First-principles data

r²SCAN predicts that La substituting for Ce in CeFe2P2 (I4/mmm) (1 in 5) has a density of states within about 0.4 eV of the Fermi level of 1.024 states/eV per atom.
r²SCAN+rVV10 gives Pt3VS8 (No. 164) a density of states within about 0.4 eV of the Fermi level of 0.261 states/eV per atom, a spin polarisation near the Fermi level of 68.75 % and a largest spin moment on one atom of 1.369 μB.